| Compound | Space group | Functional | Remark | νTO(Γ) [cm^-1] | experiment |
|---|---|---|---|---|---|
| CsCl-type caesium iodide | Pm-3m, No. 221 | rVV10 | - | 65.3 | zone-centre TO phonon = 62 cm⁻¹ (infrared reflectivity oscillator fit) |
| brucite Mg(OH)2 | P-3m1 | PBE0 | the highest polar mode's | 3903 | - |
| cubic plumbous fluoride | - | OFR2 | - | 110 | zone-centre TO phonon = 106 cm⁻¹ (fluorite, 298 K) |
| Na2Ti3O7 | P21/m | B3LYP | the highest polar mode's | 914 | - |
| zinc chromite | Fd-3m, No. 227 | PBE+D3 | the highest polar mode's | 592 | - |
| β-dipotassium chromate | - | r²SCAN+rVV10 | the highest polar mode's | 983 | - |
| Li2ZrF6 | P-31m | HSEsol | the highest polar mode's | 503 | - |
| AlSb | F-43m | GGA-PBE | - | 304 | zone-centre TO phonon = 319 cm⁻¹ (zincblende) |
| scheelite lithium yttrium tetrafluoride | - | r²SCAN+D3 | the highest polar mode's | 464 | - |
| gallium monophosphide | - | r²SCAN-L | - | 354 | zone-centre TO phonon = 11 THz (given as lowest phonon mode) |
| rock salt calcium monosulfide | Fm-3m, No. 225 | r²SCAN0 | - | 232 | zone-centre TO phonon = 229 cm⁻¹ |
| manganomanganic oxide | I4_1/amd, No. 141 | PBE+D3 | D3 may have made this false; the highest polar mode's | 563 | - |
| zinc blende gallium mononitride | - | GGA-PBEsol | - | 537 | zone-centre TO phonon = 552 cm⁻¹ (cubic, 298 K, Raman scattering) |
| zinc-blende GaSb | F-43m | r²SCANh | - | 227 | zone-centre TO phonon = 231 cm⁻¹ (zincblende, 4 K) |
| 1T-platinum disulphide | - | revPBE | it relaxed far from the starting structure; the highest polar mode's | 314 | - |
| rock salt strontium monoxide | - | r²SCAN | - | 214 | zone-centre TO phonon = 7.02 THz (rock salt, 300 K, inelastic neutron scattering) |
| monoclinic digallium trisulfide | Cc, No. 9 | HSE06+D3 | the highest polar mode's | 417 | Ga2S3 (γ, F-43m): zone-centre TO phonon = 9.45 THz (298 K, infrared reflectivity) |
| cubic stannous telluride | - | revPBE+D3 | - | 48.9 | zone-centre TO phonon = 3.2 meV (rock salt, 4 K) |
| LHO pyrochlore | - | HSE | the highest polar mode's | 499 | - |
| cubic silicon diphosphate | Pa-3, No. 205 | revPBE | the highest polar mode's | 1147 | - |
| rock salt nickelous oxide | - | HSEsol | - | 404 | zone-centre TO phonon = 387 cm⁻¹ (298 K, neutron scattering) |
| CaF2 | Fm-3m | r²SCAN0 | - | 271 | zone-centre TO phonon = 266 cm⁻¹ (infrared absorption maximum) |
| indium(II) telluride-II | - | vdW-DF-cx | - | 91.5 | - |
| rock salt sodium iodide | - | optB88-vdW | - | 119 | zone-centre TO phonon = 117 cm⁻¹ (infrared reflectivity oscillator fit) |
| terbium(III) phosphate | I4_1/amd, No. 141 | PBE+D3 | the highest polar mode's | 1024 | - |
| spinel cobaltosic oxide | - | GGA-PBE | the highest polar mode's | 585 | - |
| NaCl-type potassium iodide | - | vdW-DF2 | - | 101 | zone-centre TO phonon = 101 cm⁻¹ (table mostly at 300 K) |
| fluorite-type SrCl2 | Fm-3m | vdW-DF3-opt2 | - | 146 | zone-centre TO phonon = 148 cm⁻¹ (fluorite, 298 K) |
| tetragonal potassium acid fluoride | - | HSEsol | the highest polar mode's | 1494 | - |
| zinc telluride | - | PET-OMAD, harmonic, on a structure that the potential relaxed and DFT didn't | - | 184 | zone-centre TO phonon = 177 cm⁻¹ (sphalerite) |
| T′-Nd2CuO4 | I4/mmm | PBEsol+U, on the crystal relaxed again in that, with a U of 7 eV on Cu | the highest polar mode's | 503 | - |
| lithium hydride | Fm-3m, No. 225 | LDA | - | 648 | zone-centre TO phonon = 590 cm⁻¹ (not a low-temperature value) |